When the gas-phase dissociative ionization e⁻ + CF3OCF=CF2 → CF3OCFCF + F⁺ + 2 e⁻ (parent molecule: perfluoro(methyl vinyl ether)) is calculated with CCSD(T)//ωB97X-D3(BJ), the thermochemical threshold energy at 0 K is 22.77 eV.

We ran CCSD(T)//ωB97X-D3(BJ) on the OH⁺ + Au + 2e⁻ fragmentation channel of gas-phase Au(OH) under electron ionization (remark: not checked against measurements) and found that its thermochemical threshold energy at 0 K is 15.30 eV.

We ran ωB97M-V//ωB97X-D3(BJ) on the gas-phase dissociative electron attachment e⁻ + MoCp(OH) → Mo(OH)⁻ + Cp (remark: not checked against measurements) and found that its thermochemical threshold energy at 0 K is 3.36 eV.

When dissociative electron attachment to gas-phase NiCl2(OH2) producing NiCl2⁻ and H2O is calculated with CCSD(T)//ωB97X-D3(BJ) (remark: not checked against measurements), the thermochemical threshold energy at 0 K is -2.26 eV.